DFT results

formula, case, functional, remark, result
bare AlN(10-10) surface, "ordered monolayer of the carboxylic acid C9H18O2 (R-COOH → RCOO* + H*, R = octyl, H* on a surface anion), 2.59 molecules per nm², 2 per cell", rev-vdW-DF2, this kind of calculation missed its lab check; such changes were mostly too negative, Φ_coated − Φ_uncoated (step in E_vac at zero band bending) -1.50 eV
bare Ru(0001), "ordered monolayer of the carboxylic acid C12H22O2 (R-COOH → RCOO* + ½ H2, R = undec-10-enyl), 5.29 molecules per nm², 1 per cell", optB88-vdW on rev-vdW-DF2 geometries, this kind of calculation missed its lab check; such changes were mostly too negative; noisy by about 0.05 eV, coating-induced work function change -1.47 eV
(100) face of bare copper, "ordered monolayer of C6H6O (R-OH → RO* + ½ H2, R = phenyl), 3.94 molecules per nm², 2 per cell", BEEF-vdW on rev-vdW-DF2 geometries, this kind of calculation missed its lab check; such changes were mostly too negative, coating-induced work function change -0.37 eV
"bare tetragonal SrTiO3(001), TiO2-ended", "ordered monolayer of the amine C18H39N (R-NH2 → RNH2*, R = octadecyl), 3.3 molecules per nm², 1 per cell", r2SCAN+rVV10 on rev-vdW-DF2 geometries, this kind of calculation missed its lab check; such changes were mostly too negative, Φ_coated − Φ_uncoated (step in E_vac at zero band bending) -2.09 eV
(111) face of bare gold, "ordered monolayer of the phosphonic acid C2H7O3P (R-PO(OH)2 → RPO3H* + ½ H2, R = ethyl), 3.92 molecules per nm², 2 per cell", BEEF-vdW on rev-vdW-DF2 geometries, this kind of calculation missed its lab check; such changes were mostly too negative; without the herringbone reconstruction, coating-induced work function change -0.51 eV
(111) face of bare rhodium, "ordered monolayer of the phosphonic acid C6H6F9O3P (R-PO(OH)2 → RPO3H* + ½ H2, R = 1H,1H,2H,2H-perfluorohexyl), 3.22 molecules per nm², 2 per cell", BEEF-vdW on rev-vdW-DF2 geometries, this kind of calculation missed its lab check; such changes were mostly too negative, coating-induced work function change 0.21 eV
clean (1-102) facet of α-phase Al2O3, "ordered monolayer of the amine C18H39N (R-NH2 → RNH2*, R = octadecyl), 2.74 molecules per nm², 2 per cell", BEEF-vdW on rev-vdW-DF2 geometries, this kind of calculation missed its lab check; such changes were mostly too negative, Φ_coated − Φ_uncoated (step in E_vac at zero band bending) -1.82 eV
clean h-La2O3(0001) surface, "ordered monolayer of C6H6O (R-OH → RO* + H*, R = phenyl, H* on a surface anion), 2.99 molecules per nm², 2 per cell", r2SCAN+rVV10 on rev-vdW-DF2 geometries, this kind of calculation missed its lab check; such changes were mostly too negative; includes a rearrangement of the surface, Φ_coated − Φ_uncoated (step in E_vac at zero band bending) -0.47 eV
(110) face of bare tantalum, "ordered monolayer of the carboxylic acid C9H18O2 (R-COOH → RCOO* + ½ H2, R = octyl), 5.21 molecules per nm², 2 per cell", BEEF-vdW on rev-vdW-DF2 geometries, "this kind of calculation missed its lab check; such changes were mostly too negative; a carboxylate has bent over, and binds through its carbon too", coating-induced work function change -1.19 eV
bare rutile SnO2(110), "ordered monolayer of the phosphonic acid C2H7O3P (R-PO(OH)2 → RPO3H* + H*, R = ethyl, H* on a surface anion), 3.11 molecules per nm², 2 per cell", BEEF-vdW on rev-vdW-DF2 geometries, "this kind of calculation missed its lab check; sensitive to the slab's thickness; such changes were mostly too negative; a proton has passed between the heads, so the equation gives their average form", Φ_coated − Φ_uncoated (step in E_vac at zero band bending) -1.50 eV
(111) face of bare nickel, "ordered monolayer of the alcohol C8H18O (R-OH → RO* + ½ H2, R = octyl), 3.85 molecules per nm², 1 per cell", r2SCAN+rVV10 on rev-vdW-DF2 geometries, this kind of calculation missed its lab check; such changes were mostly too negative, coating-induced work function change -1.67 eV
(111) face of bare iridium, "ordered monolayer of the amine C6H7N (R-NH2 → RNH2*, R = phenyl), 4.49 molecules per nm², 2 per cell", r2SCAN+rVV10 on rev-vdW-DF2 geometries, this kind of calculation missed its lab check; such changes were mostly too negative; not every molecule is bonded to the surface, coating-induced work function change -2.07 eV